[PBEsol] Ag2In2Se3S in Pm, -1% uniaxial strain parallel to [010]: density of states within about 0.2 eV of the Fermi level = 0.059 states/eV per atom, energy relative to the unstrained cell = 0.350 meV/atom, uniaxial stress, positive in tension = -0.392 GPa
[HSE06] V8Pd in I4/mmm, under 4.5 GPa pressure: volume = 12.9 Å³ per atom
[PBEsol] AuBiS2 in R-3m, ε_biax = -1.5% in the (0001) plane: computed band gap = 0.73 eV
[r²SCAN+D3(BJ)] PbCl4 in I-42m (remark: without LO-TO splitting): highest zone-center phonon frequency = 331 cm⁻¹